crystal	space group	system	functional	remark	result
Ru	P63/mmc	cleavage through a sheet of interstitial H in the (0001) plane, 3.95 H per nm² or 1 per 4 primitive cells of the plane, neutral cell, cut between atomic planes 2.13 Å apart	r2SCAN+rVV10 on r2SCAN geometries	not checked against measurements	change in the rigid work of separation per H atom (from the pure crystal's) -1.05 eV; peak traction (in rigid separation, estimated at r2SCAN's peak opening) 38.8 GPa; relative change in the peak traction (from the pure crystal's, estimated at r2SCAN's peak opening) -7.7 %
RuAl	Pm-3m, cubic	Zn-for-Ru substitution (Zn_Ru)	RPBE on r2SCAN geometries	not checked against measurements	solution energy (against bulk Zn and bulk Ru) 0.45 eV
Si(100)-(2×1), with one Br on each dimer atom	-	etch step (*Si)2SiBr2 + F(g) → (*Si)SiBr2F + *Si• (F• breaking the Si-Si back bond; once the site has reacted with 1 Br2), 1.18 nm² cell	RPBE//r2SCAN+rVV10	not checked against measurements; includes the strain of a crowded layer; its electronic state is in doubt; one ligand starts as a bridge to another atom; other bonds change too	reaction energy (from the separated reactants to the product) -3.32 eV
non-crystalline In–Ga–Zn oxide with [In]:[Ga]:[Zn] = 2:2:1	-	O atom (bonded to 1 In and 2 Ga at 1.85 to 2.16 Å), non-defective cell, melt-quench realization 1	r2SCAN with semicore states	such values missed their lab check; a learned potential made the glass	quadrupole coupling C_Q of ¹⁷O 5.55 MHz
one Li atom on free-standing monolayer 1H-MoS2 with a 21.8° tilt boundary of pentagons and heptagons, with S-S bonds	-	where it lands	r2SCAN+rVV10	the spin state depends on the k-mesh	Hirshfeld moment of Li 0.00 μB; net spin moment 3 μB
reaction of aqueous HF with Ge(SiH3)(OH)2-H (a cluster model of SiGe) that breaks the Ge-H bond	-	reactants plus 3 explicit H2O, etchant conc. 1 M, direct non-adduct route	PBE0-D3(BJ)/SMD//B3LYP-D4	this method missed its lab check	Gibbs energy of the reactant complex relative to the separated reactants (25 °C) 13.1 kJ/mol; Gibbs energy of the transition state relative to the separated reactants (Ge-F forms, Ge-H breaks and H transfer, 25 °C) 106.0 kJ/mol; Gibbs energy of the product complex relative to the separated reactants (25 °C) -8.3 kJ/mol
bare CoSi2(111) slab whose topmost trilayer is Si–Co–Si	-	surface Si atom (bonded to 3 Co and 2 Si, and to N and Sn of the adsorbate; 0.1 Å above the adsorbate-free surface's top heavy atom) beside reacted Sn(NMe2)4 (split into C6H18N3Sn (on Co and Si) and C2H6N (on Si)), adsorbed at a surface density of 0.91 × 10¹⁴ per cm²	r2SCAN ΔSCF on r2SCAN+rVV10 geometries	its lab check passed, but had no case like this; other products may be lower	core-level Si 2p3/2 binding energy (from the Fermi level, calibrated to one measured line) 99.50 eV; core-level Si 2p3/2 binding-energy shift (relative to the substrate's own line) 0.12 eV; initial-state part of the Si 2p3/2 shift (relative to the substrate's own line) 0.15 eV; final-state (screening) part of the Si 2p3/2 shift (relative to the substrate's own line) -0.03 eV
gas-phase dissociative electron attachment e⁻ + SiH2(NEtMe) → SiH2⁻ + NEtMe	-	-	ωB97M-V//ωB97X-D3(BJ)	not checked against measurements	thermochemical threshold energy at 0 K 1.84 eV
uncharged aqueous species [CdF(OH)(H2O)3]	-	distorted trigonal bipyramidal, singlet	ωB97M-V/SMD//B3LYP-D4 with no outer waters	a structure keeps a stray imaginary mode	Wiberg bond order from Cd to F 0.18; Wiberg bond order from Cd to hydroxide 0.27; lowest Wiberg bond order from Cd to water 0.07; highest Wiberg bond order from Cd to water 0.08
bare monoclinic ZrO2(-111)	-	Cl atom (bonded to Zr of the surface) of reacted Si2Cl6 (split into Cl4Si2 (on O and Zr) and 2 × Cl (on Zr)), coverage 0.75 per nm²	HSE06 ΔSCF on r2SCAN+rVV10 geometries	its lab check passed, but had no case like this; other products may be lower	core-level Cl 2p3/2 binding energy (from the vacuum level of the adsorbate-free surface, calibrated to one measured line) 203.02 eV
dissociation step Al(CH3)3(ad) → Al(CH3)2(ad) + CH3(ad) on Rh(111) precovered with 3.0 × 10¹⁴ CH3/cm²	-	surface cell area 1.01 nm²	RPBE//rev-vdW-DF2	the layer rearranges into a higher form than its reference, and a lower one may exist; the search may have missed a lower arrangement of the layer; only an estimate, as no saddle converged; the top lies below the separated reactants or products	activation barrier from the adsorbed reactant -0.04 eV; energy of the transition state relative to the gas-phase reactant -0.96 eV; energy of the transition state less that on the clean surface, both relative to the gas -0.11 eV
CuAuSn	I4/mmm, tetragonal	r2SCAN lattice parameters and atomic positions	LAK + Boltzmann transport with a constant mean free path	not checked against measurements	transverse orbital magnetoresistance Δρ/ρ (averaged over three axes, with field times mean free path at 100 T nm) 1.8 %; transverse orbital magnetoresistance Δρ/ρ (averaged over three axes, with field times mean free path at 1000 T nm) 39 %; longitudinal orbital magnetoresistance Δρ/ρ (averaged over three axes, with field times mean free path at 100 T nm) 0.66 %; longitudinal orbital magnetoresistance Δρ/ρ (averaged over three axes, with field times mean free path at 1000 T nm) 12 %
one germanium atom incorporated on the iridium sublattice of IrSi at 0.6 Å below the silicon-terminated (011) face	-	off-site relaxation of Ge, indices for a cell with b < a < c	r2SCAN+rVV10 on rescaled rev-vdW-DF2 geometries	the same calculation in rev-vdW-DF2 missed its lab check on pure metals; metastable, as the impurity lies lower away from the site; reference state: a whole plane shifted sideways, so it may depend on the slab's size	segregation energy (from the like site 3.5 Å deep, negative if this site is favored) -1.12 eV
B2 ScRu	Pm-3m	averaged over orientations, single crystal with fully diffuse surfaces	RPBE + a Boltzmann size-effect model	not checked against measurements; its bulk resistivity comes from a calculation that missed its lab check	thin-film resistivity at 295 K (5 nm thick) 15.8 μΩ cm; thin-film resistivity at 295 K (10 nm thick) 12.2 μΩ cm; thin-film resistivity at 295 K (20 nm thick) 10.3 μΩ cm; thin-film resistivity at 295 K (50 nm thick) 9.19 μΩ cm
gaseous SnHEt3	-	name: triethylhydridotin	ωB97M-V without VV10//ωB97X-D3(BJ)	not checked against measurements	mean static electronic polarizability 17.4 Å³
the gas-phase dissociation BMe2(NMe2)⁺ → BMe2 + NMe2⁺	-	-	ωB97M-V//ωB97X-D3(BJ)	not checked against measurements; a ground state's spin is unsure; the ion is taken intact, though it has a lower isomer	dissociation energy at 0 K 5.75 eV